DFT results

Calculations on (cyclopentadienyl)tris(dimethylamido)hafnium adsorbed on a full inhibitor layer of CF3COOH (bound by CF3COOH + OH* → C2O2F3* + H2O; 3.4 per nm²), less one molecule per cell, on a-SiO$_2$ (4.1 OH/nm²) (supercell area 1.45 nm², p$_{gas}$ = 10 Pa) with transition-state theory on HSE06-D3(BJ)//r²SCAN+rVV10 (remark: not checked against measurements; one patch of a glass that a learned potential made; the slab has a lower form; with estimated vibrations) yield a log10 of the equilibrium fractional coverage by the intact molecule, ignoring reactions (250 °C) of -8.7.

Calculations on (1-ethyl-1,4-cyclohexadiene)(ethylbenzene)ruthenium adsorbed on amorphous Al$_2$O$_3$ with 7.2 × 10¹⁴ F atoms/cm² (supercell area 1.11 nm², p$_{gas}$ = 10 Pa) with transition-state theory on ωB97M-V//r²SCAN+rVV10 (remark: not checked against measurements; one patch of a glass that a learned potential made; the slab has a lower form) yield a log10 of the equilibrium fractional coverage by the intact molecule, ignoring reactions (250 °C) of -1.3.

With transition-state theory on r²SCAN+rVV10, we obtain for bis(diethylamino)silane adsorbed on a full inhibitor layer of butanethiol (bound by BuSH → C4H9S* + ½ H2; 6.1 per nm²), less one molecule per cell, on bare Cu(111) surface (supercell area 1.48 nm², p$_{gas}$ = 10 Pa) (remark: not checked against measurements; with estimated vibrations) a log10 of the equilibrium fractional coverage by the intact molecule, ignoring reactions (250 °C) of -9.3.

With transition-state theory on optB88-vdW//r²SCAN+rVV10, we obtain for (cyclopentadienyl)tris(dimethylamido)zirconium adsorbed on a full inhibitor layer of aniline (bound by aniline → C6H6N* + ½ H2; 4.5 per nm²), less one molecule per cell, on bare TiN(100) slab (supercell area 1.78 nm², p$_{gas}$ = 10 Pa) (remark: not checked against measurements; with estimated vibrations) a log10 of the equilibrium fractional coverage by the intact molecule, ignoring reactions (250 °C) of -6.0.

Calculations on dimethylbis(methylcyclopentadienyl)hafnium adsorbed on a full inhibitor layer of acetylacetone (enol) (bound by Hacac → C5H7O2* + ½ H2; 2.7 per nm²), less one molecule per cell, on bare W(110) surface (supercell area 1.48 nm², p$_{gas}$ = 10 Pa) with transition-state theory on r²SCAN+rVV10 (remark: not checked against measurements; with estimated vibrations) yield a log10 of the equilibrium fractional coverage by the intact molecule, ignoring reactions (250 °C) of 0.0.

With transition-state theory on HSE06-D3(BJ)//r²SCAN+rVV10, we obtain for tris(methylcyclopentadienyl)yttrium adsorbed on a full inhibitor layer of butanethiol (bound by BuSH + OH* → C4H9S* + H2O; 3.3 per nm²) on amorphous HfO2 with 6.7 OH per nm² (1.19 nm² cell, gas at 10 Pa) (remark: not checked against measurements; crowded by its periodic images; one patch of a glass that a learned potential made; with estimated vibrations) a log10 of the equilibrium fractional coverage by the intact molecule, ignoring reactions (250 °C) of -6.3.

With transition-state theory on optB88-vdW//r²SCAN+rVV10, we obtain for Si3H8 adsorbed on bare Ge(100), with buckled dimers (p(2×2)) (1.28 nm² cell, gas at 10 Pa) (remark: not checked against measurements) a log10 of the equilibrium fractional coverage by the intact molecule, ignoring reactions (250 °C) of -8.0.

With transition-state theory on r²SCAN+rVV10, we obtain for bis(ethylcyclopentadienyl)ruthenium adsorbed on a full inhibitor layer of 1,3-diisopropylimidazol-2-ylidene (bound by IiPr → C9H15N2* + ½ H2; 1.9 per nm²) on bare Ru(0001) (1.57 nm² cell, gas at 10 Pa) (remark: not checked against measurements; with estimated vibrations) a log10 of the equilibrium fractional coverage by the intact molecule, ignoring reactions (250 °C) of -8.7.

Calculations on tetrakis(dimethylamido)hafnium adsorbed on a full inhibitor layer of phenol (bound by phenol → C6H5O* + H*; 1.7 per nm²) on amorphous Si$_3$N$_4$, surface groups: 4.3 NH$_2$/nm² + 4.3 NH/nm² (supercell area 1.16 nm², p$_{gas}$ = 10 Pa) with transition-state theory on ωB97M-V//r²SCAN+rVV10 (remark: not checked against measurements; one patch of a glass that a learned potential made; the slab has a lower form; with estimated vibrations) yield a log10 of the equilibrium fractional coverage by the intact molecule, ignoring reactions (250 °C) of -4.1.

Calculations on MoCl5 adsorbed on a full inhibitor layer of hexanethiol (bound by HexSH → C6H13S* + ½ H2; 5.9 per nm²), less one molecule per cell, on bare Mo(110) (1.54 nm² cell, gas at 10 Pa) with transition-state theory on optB88-vdW//r²SCAN+rVV10 (remark: not checked against measurements; it binds more strongly between the inhibitors; the adsorbed precursor is ionized, so this holds only at about one per cell; the reference layer relaxed to a lower form; with estimated vibrations) yield a log10 of the equilibrium fractional coverage by the intact molecule, ignoring reactions (400 °C) of -1.4.

With transition-state theory on optB88-vdW//r²SCAN+rVV10, we obtain for tricarbonyl(trimethylenemethane)ruthenium adsorbed on a full inhibitor layer of 3-hexyne (bound by hexyne + H* → C6H11*; 2.8 per nm²) on wurtzite CoO(0001) with 5.7 bridging OH per nm² (a model of cobalt's native oxide) (1.40 nm² cell, gas at 10 Pa) (remark: not checked against measurements; this method nearly closes the oxide's gap; with estimated vibrations) a log10 of the equilibrium fractional coverage by the intact molecule, ignoring reactions (250 °C) of -9.5.